{"formula": "wurtzite AlN", "sg": "P63mc", "case": "B on Al's site next to Hf on Al's site, in its lowest form at each charge", "xc": "HSE06", "remark": "not checked against measurements", "minimum principal component of the elastic dipole tensor for q = 0 (positive = expansive) [eV]": -7.5, "second-largest principal component of the elastic dipole tensor for charge state 0 (positive if the defect expands the lattice) [eV]": -1.1, "largest principal value of the elastic dipole tensor in charge state 0 (positive for lattice expansion) [eV]": 3.1}
{"formula": "rutile germanium dioxide", "sg": "P4₂/mnm, #136", "case": "W_Ge-Va_Ge, most stable configuration on the diffusion path", "xc": "HSE06", "remark": "not checked against measurements", "lowest diagonal component of the elastic dipole tensor in its principal axes, for charge state -2 and a Fermi level at the valence band edge (positive if it swells the crystal) [eV]": 7.2, "middle eigenvalue of the elastic dipole tensor, charge state -2, E_F at the valence band maximum (positive for lattice expansion) [eV]": 19.3, "elastic dipole tensor, max. principal value (q = -2, E_F at VBM, > 0 for expansion) [eV]": 19.3}
{"formula": "hafnium oxide", "sg": "Pca2₁, #29", "case": "Coᵢ, most stable configuration on the diffusion path", "xc": "r²SCAN", "remark": "the supercell may bias an open shell's anisotropy; not checked against measurements", "minimum principal component of the elastic dipole tensor for q = 0 (positive = expansive) [eV]": 9.9, "second-largest principal component of the elastic dipole tensor for charge state 0 (positive if the defect expands the lattice) [eV]": 11.9, "largest principal value of the elastic dipole tensor in charge state 0 (positive for lattice expansion) [eV]": 14.6}
{"formula": "HZO", "sg": "Pc, #7", "case": "Sr_Hf-Va_O, atomically ordered alloy, global-minimum geometry for each charge state q", "xc": "r²SCAN", "remark": "not checked against measurements", "minimum principal component of the elastic dipole tensor for q = 0 (positive = expansive) [eV]": 9.4, "second-largest principal component of the elastic dipole tensor for charge state 0 (positive if the defect expands the lattice) [eV]": 11.6, "largest principal value of the elastic dipole tensor in charge state 0 (positive for lattice expansion) [eV]": 16.0}
{"formula": "CuAu-I ordered InGaAs₂", "sg": "P4̄m2, #115", "case": "Ni_Ga, atomically ordered alloy, global-minimum geometry for each charge state q", "xc": "DD-r2SCAN", "remark": "not checked against measurements", "lowest diagonal component of the elastic dipole tensor in its principal axes, for charge state -1 and a Fermi level at the valence band edge (positive if it swells the crystal) [eV]": -4.7, "middle eigenvalue of the elastic dipole tensor, charge state -1, E_F at the valence band maximum (positive for lattice expansion) [eV]": -2.2, "elastic dipole tensor, max. principal value (q = -1, E_F at VBM, > 0 for expansion) [eV]": -0.3}
{"formula": "rhombohedral LaAlO3", "sg": "R-3c", "case": "Si on Al's site next to a vacancy of O, in its lowest form at each charge", "xc": "r²SCAN", "remark": "rough, as the host's stress is far from linear; not checked against measurements", "lowest diagonal component of the elastic dipole tensor in its principal axes, for charge state +1 and a Fermi level at the valence band edge (positive if it swells the crystal) [eV]": -8.7, "middle eigenvalue of the elastic dipole tensor, charge state +1, E_F at the valence band maximum (positive for lattice expansion) [eV]": -4.8, "elastic dipole tensor, max. principal value (q = +1, E_F at VBM, > 0 for expansion) [eV]": -4.4}
{"formula": "alpha-quartz silica", "case": "Hf_Si-Oᵢ, minimum-energy configuration at every charge state", "xc": "r²SCAN", "remark": "depends on the cell's size; not checked against measurements", "lowest diagonal component of the elastic dipole tensor in its principal axes, for charge state -2 and a Fermi level at the valence band edge (positive if it swells the crystal) [eV]": 1.2, "middle eigenvalue of the elastic dipole tensor, charge state -2, E_F at the valence band maximum (positive for lattice expansion) [eV]": 13.2, "elastic dipole tensor, max. principal value (q = -2, E_F at VBM, > 0 for expansion) [eV]": 16.1}
{"formula": "β-silicon nitride", "case": "Ti_Si-Va_N, minimum-energy configuration at every charge state", "xc": "r²SCAN", "remark": "not checked against measurements", "lowest diagonal component of the elastic dipole tensor in its principal axes, for charge state +1 and a Fermi level at the valence band edge (positive if it swells the crystal) [eV]": -4.0, "middle eigenvalue of the elastic dipole tensor, charge state +1, E_F at the valence band maximum (positive for lattice expansion) [eV]": 3.2, "elastic dipole tensor, max. principal value (q = +1, E_F at VBM, > 0 for expansion) [eV]": 5.7}
{"formula": "zinc-blende gallium phosphide", "case": "Pt_Ga, minimum-energy configuration at every charge state", "xc": "r²SCAN", "remark": "the spin is unsure; not checked against measurements", "lowest diagonal component of the elastic dipole tensor in its principal axes, for charge state +1 and a Fermi level at the valence band edge (positive if it swells the crystal) [eV]": -4.2, "middle eigenvalue of the elastic dipole tensor, charge state +1, E_F at the valence band maximum (positive for lattice expansion) [eV]": -4.2, "elastic dipole tensor, max. principal value (q = +1, E_F at VBM, > 0 for expansion) [eV]": 5.9}
{"formula": "monoclinic ZrO2", "sg": "P21/c", "case": "N on O's site next to Ti on Zr's site, in its lowest form at each charge", "xc": "r²SCAN", "remark": "the supercell may bias an open shell's anisotropy; not checked against measurements", "lowest diagonal component of the elastic dipole tensor in its principal axes, for charge state +2 and a Fermi level at the valence band edge (positive if it swells the crystal) [eV]": -6.4, "middle eigenvalue of the elastic dipole tensor, charge state +2, E_F at the valence band maximum (positive for lattice expansion) [eV]": -4.9, "elastic dipole tensor, max. principal value (q = +2, E_F at VBM, > 0 for expansion) [eV]": 1.1}